Computed values

PET-OMat-S (machine-learned potential) gives tetragonal InScLa2O6 in P4/mmm, No. 123 a lowest zone-center optical phonon frequency (negative if imaginary) of -169.7 cm⁻¹.